Calculated properties

According to r2SCAN, a (110)-oriented surface of Ti2GaGe3 in Amm2 has a surface energy of 1.35 J/m².

According to r2SCAN, Ta2S in Pbcm has a calculated band gap of 0.00 eV.

At the r2SCAN+DMFT at 600 K, paramagnetic, with an assumed rate for phonons level, CsW2O6 in Fd-3m shows a resistivity at 600 K by DMFT of 658 μΩ cm and a Seebeck coefficient at 600 K by DMFT of -84.2 μV/K.

According to r2SCAN, a (11-20)-oriented surface of Mg3Rh4Cd in R-3m has a surface energy of 1.63 J/m².

At the vdW-DF-cx level, Cs2GeAs2 in Ibam shows a density of 4.52 g/cm³ and an energy above competing phases of -40 meV/atom.

At the G0W0@r2SCAN, with spin-orbit coupling where it matters, at 300 K level, CdZnTe2 in I-42d shows a density-of-states mass of the holes by G0W0 of 0.66 mₑ.

According to r2SCAN, a (100)-oriented surface of BaLaRh4 in F-43m has a surface energy of 0.92 J/m².

According to phonons alone in r2SCAN, at 300 K, Li4Sm3Ge4 in Immm has a mean free path of electrons at 300 K in r2SCAN of 9.9 nm.

At the HSE06 level, Na3MgHP2O8 in P-1 shows a calculated band gap of 7.02 eV.

At the r2SCAN level, ScCoGa5 in P4/mmm shows a resistivity times mean free path of 15.7 10⁻¹⁶ Ω m², a resistivity times mean free path, along the best axis of 13.4 10⁻¹⁶ Ω m², a resistivity times mean free path, along the worst axis of 24.1 10⁻¹⁶ Ω m² and a spin polarisation of the current, negative for the minority spin of 0.00 %.

According to HSEsol, Ba2ZnTeO6 in Fm-3m has a formation energy of -2.15 eV per atom.

At the r2SCAN+rVV10 level, HgSiSb2 in I-42d shows a volume of 29.9 Å³ per atom.